Computed values

Within DFT (r2SCAN), SrRhAl4Si2 [P4/mmm] is found to have a ħω_p of 3.49 eV, a Fermi velocity vF (rms) of 6.49 ×10⁵ m/s, a ρ0 × λ of 28.1 ×10⁻¹⁶ Ω m², a lowest plasma frequency ωp of 2.82 eV, a max. plasma freq. of 3.78 eV and a ρλ along the most favorable axis of 24.2 ×10⁻¹⁶ Ω m².

Within DFT (r2SCAN), CaGeAs [P4/nmm] is found to have an absorption cross section per unit volume of a small sphere in water from 400 to 700 nm of 19 μm²/μm³ and an absorption cross section per unit volume of a small sphere in water from 700 to 1350 nm of 11 μm²/μm³.

RaBi₆O₄(PO₄)₄ [P-1] was studied in DFT (r2SCAN), where its volume per atom equals 14.2 Å³/atom.

Zr2NiGeSi [C2/m] was studied in DFT (r2SCAN), where its Zr 4d orbital occupancy per atom equals 3.2, its mean energy of the filled zirconium 4d states measured from the Fermi level equals -2.31 eV, its Ni 3d orbital occupancy per atom equals 8.9, its mean energy of the filled nickel 3d states measured from the Fermi level equals -2.44 eV, its Ge 4s orbital occupancy per atom equals 1.3 and its mean energy of the filled germanium 4s states measured from the Fermi level equals -9.38 eV.